Calculated properties

Crystal & Symmetry & Case & Theory & Remark & Result \\
\hline
monoclinic HfO2 & P21/c & vacancy of Hf next to a vacancy of O, on the O site with 3 Hf neighbours at a mean 2.08 Å, net spin 2 μB at charge +2 and 1 μB at charge +1 & DD-r2SCAN & from an extrapolated curve; such values missed their lab check & relaxation energy (charge +2, from the geometry of charge +1) 1.28 eV; Huang Rhys factor (charge +2, from the geometry of charge +1) 37 \\
rutile TiO2 & P42/mnm & substitutional Pt impurity at the Ti site (Pt_Ti), spin magnetic moments of 0 and 1 μB in charge states 0 and -1, respectively & DFT-r2SCAN & depends on the cell's size; from an extrapolated curve; such values missed their lab check & relaxation energy (charge -1, from the geometry of charge 0) 0.42 eV; Huang Rhys factor (charge -1, from the geometry of charge 0) 7.9 \\
4H-SiC & - & vacancy–P defect pair (V_C–P_C), one C(h) and one C(k) site, total magnetic moment 1 μB in charge state +2 and 0 μB in charge state +1, metastable configuration for charge +2 & DD-r2SCAN & such values missed their lab check & relaxation energy (charge +2, from the geometry of charge +1) 0.63 eV; Huang Rhys factor (charge +2, from the geometry of charge +1) 14; effective phonon energy (charge +2, along the +2/+1 configuration coordinate) 40 meV; relaxation energy (charge +1, from the geometry of charge +2) 0.61 eV; Huang Rhys factor (charge +1, from the geometry of charge +2) 13; effective phonon energy (charge +1, along the +2/+1 configuration coordinate) 41 meV \\
diamond cubic Si & - & substitutional S atom (S_Si) & r2SCAN with HSE06 band edges & unreliable, as a larger cell changes the relaxation energy greatly & relaxation energy (electron capture at charge +2) 0.09 eV \\